{"formula": "HZO", "sg": "Pc", "case": "F_O-Ga_Hf complex, polar orthorhombic phase, Hf and Zr in alternate (001) planes, charge +1, spin 1/2, on the O site with 2 Hf and 1 Zr at a mean 2.11 Å, about C1 symmetry, nucleus: O with 1 Ga at 1.95 Å and 2 Zr at 2.05 to 2.20 Å, 2.76 Å from the atom with the most spin", "xc": "r²SCAN on HSE06 geometries", "remark": "a lower, rearranged state exists; in a test radical the isotropic part was over 25% off the all-electron value", "a_iso(¹⁷O) [MHz]": -5.59, "A_dip(¹⁷O) (A∥ = A_iso + 2A_dip) [MHz]": -6.40}
{"formula": "O-substituted InN (P63mc, N-site dopant fraction 6.25%, dopant concentration 2.0×10²¹ cm⁻³)", "case": "non-SOC calculation, ordered array of neutral impurities, host at its undoped r2SCAN lattice constants", "xc": "HSE06 on r²SCAN geometries", "remark": "not checked against measurements", "electron Fermi energy (E_F − E_c) with the donors replaced by host atoms and their electrons compensated by jellium [eV]": 2.175}